First-principles data

Crystal	System	Method	Remark	Result
wurtzite-structure AlN with 25% of its cation sites occupied by B	zero stress, one Al₃₆B₁₂N₄₈ special quasirandom structure (SQS), single-domain	HSE06	not checked against measurements	piezoelectric constant e33 1.16 C/m2; piezoelectric constant e31 -0.65 C/m2; piezoelectric constant e15 -0.18 C/m2; substrate-clamped piezoelectric coefficient (e31,f) -1.00 C/m2
RP-phase Ba₃Ti₂O₇	stress-free, space group Fmm2, the ideal Ruddlesden-Popper cell's axes a ≤ b	PBEsol	not checked against measurements; functionals disagree on how polar it is; the cell is polar, so this may be a frozen ferroelectric's response	point-charge polarization with formal ionic charges 12.5 μC/cm²
dehydrated a-SiO₂ (1.4 free OH nm⁻², strained and exposed Si)	full inhibitor layer of butanethiol (bound by BuSH → C4H9S* + H*, opening a bond of the surface), supercell area 1.45 nm², surface density 0.7 molecules per nm²	r²SCAN+rVV10	one more molecule would fit; one patch of a glass that a learned potential made; sensitive to the site; the slab has a lower form	mean d_S-Si at the adsorbate-surface interface 2.10 angstrom; average Bader partial charge of the largest surface-bound fragment of a molecule -0.68 e; Δμ per cell vs. the uninhibited surface (positive for positive end outward) -0.03 e Å
amorphous InGaZnO4 of low density (5.53 g/cm³)	In atom (with a share of the trapped electrons; neighbours O at 2.08, 2.16, 2.38 and 2.40 Å; nearest metal Ga at 2.76 Å; 1.81 Å from the defect) at an O vacancy (charge 0; the missing O was bonded to 2 In and 2 Ga; nearest metals Ga at 1.7 Å, In at 1.8 Å, In at 2.4 Å, Ga at 2.5 Å and In at 3.3 Å)	LAK ΔSCF on r²SCAN geometries	not checked against measurements; a learned potential made the glass	XPS chemical shift ΔEb of the In 3d level relative to its mean in the defect-free film -0.32 eV
amorphous In-Ga-Zn-O (In:Ga:Zn = 3:1:2)	O atom (bonded to 2 In and 1 Ga; 3.62 Å from the defect) at interstitial H (charge -1; as H on metal; nearest metals In at 1.7 Å, Ga at 2.9 Å, In at 3.0 Å, In at 3.4 Å and In at 3.4 Å)	r²SCAN	such values missed their lab check; a learned potential made the glass; usually not the lowest form at this charge	¹⁷O quadrupole coupling C_Q (eQV_zz/h) 4.54 MHz; EFG tensor asymmetry 0.30
Si(100)-(2×1), with one H on each dimer atom	Si atom (in C6H15O3Si; bonded to 3 O, and to Si of the surface) of the adsorbed product of the step Si-H* + Si(OEt)4 → Si-Si(OEt)3* + EtOH, coverage 0.85 per nm²	HSE06 ΔSCF on r²SCAN+rVV10 geometries	not checked against measurements; the product may have lower forms	core-level Si 2p3/2 binding-energy shift (relative to Si bonded to 4 O in gaseous Si(OEt)4) -1.53 eV
reaction Mo((CH3)3CN)2(N(CH3)2)2* → Mo((CH3)3CN)2(N(CH3)2)* + N(CH3)2* on Mo(110) precovered with 4.6 NH per nm²	surface cell area 1.75 nm²	optB88-vdW//rev-vdW-DF2	the same calculation in rev-vdW-DF2 missed its lab check on clean surfaces' barriers	activation energy from the adsorbed reactant 0.34 eV; apparent activation energy relative to the gas-phase reactant -3.23 eV; transition-state destabilisation relative to the clean surface, both energies referenced to the gas (positive = less stable) 0.78 eV
ring species cyclo[CH(Si)CHCHCHCH] adsorbed on Si-terminated PtSi(011), axes ordered b < a < c	-	rev-vdW-DF2	-	net charge of the adsorbed species by Bader analysis -0.57 e; work function shift on adsorption at 1 adsorbate per 1.58 nm² -0.52 eV; maximum harmonic vibrational wavenumber of the adsorbate 3108 cm^-1